[RPBE] ZrGe (Pnma), (210) surface: adsorption energy of H by RPBE = 0.00 eV, adsorption energy of Cl by RPBE = -1.40 eV, adsorption energy of H less that of Cl by RPBE = 1.40 eV
[RPBE] hexagonal AsPb₃Zr₅ (P6₃/mcm), (101̄0) surface, slab: large: adsorption energy of H by RPBE = -0.87 eV
[RPBE] Ti3Ir3Al2 (R3m), (0001) surface: adsorption energy of H by RPBE = -0.36 eV
[RPBE] Ni, (111) surface: adsorption energy of H by RPBE = -0.38 eV
[RPBE] hexagonal Au₂Gd₃In₃ (P6̄2m), (112̄1) surface: adsorption energy of H by RPBE = -0.28 eV, adsorption energy of OH by RPBE = -1.58 eV, adsorption energy of H less that of OH by RPBE = 1.30 eV
[RPBE] cubic AlNi₆Sc₁₂ (Im3̄), (100) surface: adsorption energy of H by RPBE = -0.93 eV
[RPBE] WMoSi4 (P4/mmm), (110) surface: adsorption energy of H by RPBE = -0.30 eV, adsorption energy of N by RPBE = -0.98 eV, adsorption energy of H less that of N by RPBE = 0.681 eV
[RPBE] 4H-BaO₃Ru, (101̄0) surface: adsorption energy of H by RPBE = -0.60 eV, adsorption energy of CH3 by RPBE = 0.44 eV, adsorption energy of H less that of CH3 by RPBE = -1.04 eV
[RPBE] monoclinic C₄Nb₅Ti (C2/m), (100) surface: adsorption energy of H by RPBE = -0.94 eV, adsorption energy of N by RPBE = -3.55 eV, adsorption energy of H less that of N by RPBE = 2.604 eV
[RPBE] Y3Co (Pnma), (010) surface: adsorption energy of H by RPBE = -0.96 eV
[RPBE] Mg2AlCr3S8 (R-3m), (01-12) surface: adsorption energy of H by RPBE = 0.41 eV
[RPBE] tetragonal CoFe₃ (P4/mmm), (100) surface: adsorption energy of H by RPBE = -0.54 eV